{"formula": "H-containing amorphous SiOCN (11 at.% H, simulated as Si₄₀O₄₀N₁₈C₁₀H₁₄)", "case": "reaction Si-O + H2 → Si-H + H-O of one molecule with one Si-O bond, one representative site, d(Si–O) = 1.62 Å, ∠Si–O–Si = 120°, attacked Si bound to 3 O + 1 N, leaving O to 2 Si", "xc": "transition-state theory on r2SCAN+rVV10", "remark": "not checked against measurements; the glass is a bond-switching model; the attacked bond doesn't fully break; no tunnelling or back reaction", "log₁₀(k_0/s⁻¹) at 25 °C, with the zero-point term absorbed into the prefactor k_0": 10.2, "log₁₀ k (k in s⁻¹, from the reactant complex, 400 °C)": -11.2, "reaction rate per bond at 400 °C in equilibrium with a gas reservoir at 1 bar (log10 of the value in s⁻¹)": -14.9, "log₁₀(k_0/s⁻¹) at 400 °C, with the zero-point term absorbed into the prefactor k_0": 10.3, "log₁₀ k (k in s⁻¹, from the reactant complex, 900 °C)": -2.1, "reaction rate per bond at 900 °C in equilibrium with a gas reservoir at 1 bar (log10 of the value in s⁻¹)": -5.8}
{"formula": "bare Rh(111) slab", "case": "surface Rh atom (bonded to 9 Rh, and to 2 C of the adsorbate; 0.2 Å above the adsorbate-free surface's top heavy atom; one of 2 alike) beside reacted MgCp2 (split into C5H5Mg (on Rh) and C5H5 (on Rh)), coverage = 1.01/nm2", "xc": "r2SCAN+rVV10", "remark": "other products may be lower", "minimum bond distance r_min(Rh–Rh) [angstrom]": 2.68, "length of the longest rhodium–rhodium bond [angstrom]": 2.78, "shortest Rh–C bond length to the adsorbate [angstrom]": 2.16, "largest Rh(surface)–C(adsorbate) bond distance [angstrom]": 2.22}
{"formula": "non-crystalline In–Ga–Zn oxide with [In]:[Ga]:[Zn] = 2:1:2", "case": "O atom (neighbours Ga at 1.85 Å (which has 5 O), In at 2.08 Å (5 O), In at 2.24 Å (6 O), Zn at 2.31 Å (5 O)), defect-free quenched configuration #2, spectral broadening 1 eV, measured ZnO peak used as the energy calibration standard", "xc": "r2SCAN with half a core hole", "remark": "not checked against measurements; a learned potential made the glass", "O K-edge XANES peak height (absolute cross section, peak 1 of 3) [Mb]": 0.94, "σ_peak (O K-edge, 2nd of 3 peaks) [Mb]": 0.92, "oxygen K-edge X-ray absorption cross section at peak 3 of 3 [Mb]": 1.03}
{"formula": "Mg2Ni3Si", "sg": "R-3m", "xc": "PBEsol + Boltzmann transport", "remark": "the same calculation in r2SCAN missed its lab check", "phonon-limited electron mean free path at 295 K along the a axis, calculated as ρλ divided by the phonon-limited resistivity [nm]": 11.8, "electron mean free path λ along c at 295 K, from the ρλ product and the phonon-limited resistivity [nm]": 13.0, "electron mean free path along [100], weighted by contribution to the current, at 295 K [nm]": 14.3, "c-axis electron mean free path at 295 K (current-weighted average) [nm]": 14.5}
{"formula": "Ir(111) with an adatom", "case": "reaction IrCl2(CO)2* → IrCl2(CO)2(g) at the added Ir atom (originally bonded to 3 Ir), cell area 1.59 nm²", "xc": "rev-vdW-DF2//r2SCAN+rVV10", "remark": "not checked against measurements; a state may be metastable; a structure isn't fully relaxed", "ΔE_des of the etch product [eV]": 4.03}
{"formula": "Ni", "sg": "Fm-3m", "case": "H trapped at a vacancy, ferromagnetic", "xc": "RPBE", "remark": "not checked against measurements", "common logarithm of the vacancy content per matrix atom that puts half of the H in H–vacancy complexes at 100 °C": -4.2, "common logarithm of the vacancy content per matrix atom that puts half of the H in H–vacancy complexes at 400 °C": -2.7, "common logarithm of the vacancy content per matrix atom that puts half of the H in H–vacancy complexes at 800 °C": -2.0}
{"formula": "atomic H adsorbed on Mo(110), with half a layer of O in threefold hollows (2×1)", "case": "adsorbate loading of 0.89 per nm²", "xc": "RPA@PBEsol//r2SCAN+rVV10", "remark": "not checked against measurements", "energy of adsorption, negative when adsorption is favorable [eV]": -2.69}
{"formula": "gaseous IrCp(PMe3)⁻", "case": "doublet, anion of: (cyclopentadienyl)(trimethylphosphine)iridium", "xc": "ωB97X-D3(BJ)", "ZPE [eV]": 5.349}
{"formula": "amorphous indium zinc oxide with an atomic In:Zn ratio of 1:3", "case": "Zn atom (bonded to 4 O; 2.94 Å from the defect) at interstitial H (charge -1; as H on metal; nearest metals Zn at 1.8 Å, Zn at 1.9 Å, In at 2.1 Å, Zn at 2.9 Å and Zn at 3.0 Å)", "xc": "r²SCAN", "remark": "such values missed their lab check; a learned potential made the glass; usually not the lowest form at this charge", "zinc-67 quadrupolar coupling C_Q [MHz]": -19.9, "EFG asymmetry parameter η": 0.71}
{"formula": "W(110) (clean surface)", "case": "reaction [S]* + HfCp2Cl2 → Cl* + [S]Hf(C5H5)2Cl* (HfCp2Cl2 = dichlorobis(cyclopentadienyl)hafnium) at a full inhibitor layer of butanethiol (bound by BuSH → C4H9* + S* + ½ H2; 2.7 per nm²), supercell area of 1.48 nm²", "xc": "optB88-vdW//r2SCAN+rVV10", "remark": "not checked against measurements; the separated products may be too high", "E(separated products) − E(separated reactants) [eV]": 3.56}
{"formula": "the gas-phase reaction GaF3(C2H4) → GaF3 + C2H4", "xc": "a collision-limit estimate on CCSD(T)//PBE0-D3(BJ)", "remark": "not checked against measurements", "log10(k∞,max/s⁻¹) at 200 °C": 9.2, "log10(k∞,max/s⁻¹) at 300 °C": 10.5, "log10(k∞,max/s⁻¹) at 400 °C": 11.3}
{"formula": "c-boron nitride", "case": "point defect Tiᵢ, most stable configuration on the diffusion path", "xc": "HSE06", "remark": "a rival form or path lies close; not checked against measurements", "lowest diagonal component of the elastic dipole tensor in its principal axes, for charge state +2 and a Fermi level at the valence band edge (positive if it swells the crystal) [eV]": 47.6, "middle eigenvalue of the elastic dipole tensor, charge state +2, E_F at the valence band maximum (positive for lattice expansion) [eV]": 47.6, "P_max(q = +2, E_F = E_VBM), largest eigenvalue of the elastic dipole tensor (positive = expansion) [eV]": 50.0}